Al₂Cu [I4/mcm], Ti randomly substituted for Al, Al-site fraction 9%, overall site fraction 6.2/100 by r2SCAN on PBEsol geometries => N(EF) 0.38 states/(eV atom)
amorphous Ga-Zn oxide (Ga:Zn = 1:1), O atom (neighbours Ga at 1.93 Å (which has 5 O), Ga at 1.95 Å (4 O), Zn at 2.01 Å (4 O), Zn at 2.22 Å (4 O); 2.64 Å from the defect) at an O vacancy (charge 0; the missing O was bonded to 1 Ga and 3 Zn; nearest metals Zn at 1.4 Å, Zn at 1.8 Å, Zn at 2.1 Å, Ga at 2.2 Å and Ga at 3.5 Å) by LAK on r2SCAN geometries (remark: such values missed their lab check; a learned potential made the glass) => ¹⁷O NMR quadrupolar coupling parameter C_Q -2.31 MHz, quadrupolar asymmetry 0.68
amorphous InZnO_x (In/Zn = 2/1), O atom (of a hydroxyl; neighbours Zn at 2.12 Å (which has 4 O), In at 2.17 Å (6 O), In at 2.30 Å (6 O); H at 0.979 Å; 0.98 Å from the defect) at interstitial H (charge -1; as a hydroxyl; nearest metals Zn at 2.5 Å, In at 2.5 Å, Zn at 2.5 Å, In at 2.9 Å and Zn at 3.1 Å) by LAK ΔSCF on r2SCAN geometries (remark: a learned potential made the glass; it may ionize in a larger cell; metals trap two of the electrons, and in HSE06 such forms are almost never as stable as charge +1; without the cell's charged background, about 0.2 eV higher per unit of positive charge) => core-electron binding energy shift ΔCEBE of O 1s from the O mean in the defect-free film 1.47 eV
cation-codoped polar orthorhombic HfO₂ containing Sr (3.12% of cation sites) and Ta (6.25% of cation sites), fully relaxed Hf₂₉Ta₂SrO₆₄ supercell, one special quasi-random structure by r2SCAN+rVV10 (remark: not checked against measurements) => mean electronic dielectric constant 4.77
InP [F4̄3m], substitutional Mg on the In site at the In-core 30° Shockley partial, Burgers vector 1/6⟨112⟩, line along ⟨110⟩, glide plane (111), core structure: glide set, with its core atoms paired along the line, one defect per 16.7 Å of line by HSE06 on r2SCAN geometries (remark: not checked against measurements; includes the potential of a charged line, which depends on the cell) => charge transition level ε(+1/-1) at the dislocation core, relative to the bulk VBM 1.15 eV
reaction Rh(EtCp)(cod)* → Rh(cod)* + (EtCp)* on Rh(211), cod: 1,5-cyclooctadiene by r2SCAN+rVV10//rev-vdW-DF2 (remark: the same calculation in rev-vdW-DF2 missed its lab check; an adsorbate's ring lies on the surface, and has nearly left its metal; the barrier may be far too high, as the path may not begin at the reactant's lowest pose; the slab's lower magnetic state isn't used) => Ea from the adsorbed reactant 0.51 eV
O vacancy near the interface of Hf₀.₅Zr₀.₅O₂/SiO₂ on Si(001), 0.1 Å into the amorphous SiO2 from interface 2, the first interface of SiO2 with Hf0.5Zr0.5O2, at a site bonded to 1 Hf + 1 Si + 1 Zr, Fermi level at the VBM of Si, against O2 molecules by DFT-r2SCAN (remark: one site in one model; not checked against measurements) => formation energy, charge state +1 5.61 eV, formation energy, charge state 0 6.35 eV
amorphous indium gallium zinc oxide with an atomic ratio of In:Ga:Zn = 10:1:1, Zn atom (neighbours O at 1.81, 1.88 and 1.98 Å; nearest metal In at 2.94 Å; 2.48 Å from the defect) at an O vacancy (charge +2; the missing O was bonded to 2 In and 1 Zn; nearest metals In at 2.4 Å, Zn at 2.5 Å, In at 2.6 Å, In at 3.3 Å and In at 3.6 Å) by LAK on r2SCAN geometries (remark: such values missed their lab check; a learned potential made the glass; the structure isn't a minimum in HSE06; includes a lasting rearrangement of the glass) => ⁶⁷Zn quadrupole coupling constant (C_Q) 50.5 MHz, quadrupolar asymmetry 0.73
HfO₂/SiO₂ bilayer on (110) silicon, O atom (bonded to 3 Hf at 2.01 to 2.07 Å; 2.4 Å from the defect's centre; 1.2 Å into the amorphous HfO2 from the SiO2/HfO2 interface nearest the channel's lower face) at interstitial H (charge -1; 0.3 Å into the amorphous HfO2 from the SiO2/HfO2 interface nearest the channel's lower face) in a stack by DFT-HSE06 (remark: one small model of the interface) => q_IAO(O) in the ground state -0.72 e
clean (112̄0)-oriented GaN surface, reaction B(C2H5)3(g) → B(C2H5)2* + C2H5* (dissociative adsorption; B(C2H5)2 goes to the N atom and C2H5 to the Ga atom) at two bonded surface atoms (bare Ga and bare N), simulation box cross-sectional area: 1.14 nm2 by rev-vdW-DF2//r2SCAN+rVV10 (remark: not checked against measurements) => E(pre-reaction complex) − E(surface) − E(gas-phase reactant) -1.57 eV, energy of reaction from isolated reactants to product -2.16 eV
OH on bare (unpassivated) zincblende ZnS(110), coverage 0.82 × 10¹⁴ cm⁻², molecular state by r2SCAN+rVV10 (remark: the gap nearly closes, so it's sensitive to the cell and method) => E_def,surf 1.55 eV, adsorbate contribution to the deformation energy 0.00 eV, interaction energy between the deformed adsorbate and the deformed surface -2.79 eV, nonlocal dispersion component of E_ads -0.10 eV, ZPE change on adsorption 0.14 eV, ω_max of the adsorbate (harmonic) 3625 cm⁻¹
Ge_3≡Ge• plus SH near the Ge(001) interface with HfO₂, 0.6 Å deep in Ge, interface 2, bottom Ge(001)/HfO₂ interface by DFT-r2SCAN (remark: one site in one model; the site was built around H, so may be tight; a lower structure may be missing; the passivant also bonds to other atoms; includes a wider rearrangement of the stack; a nearby site is lower; a lower state of another sort isn't counted; its depth differs with its charge; not checked against measurements) => E_bind (>0 = bound) relative to free SH•, charge 0 before and after 3.27 eV, binding energy (positive if bound) relative to a free SH radical, Fermi level at the VBM of Ge 3.03 eV, energy to remove the bound SH as a free radical, with EF at mid-gap of Ge 2.90 eV, energy released on binding a free SH radical, Fermi level at the conduction band minimum of Ge 2.77 eV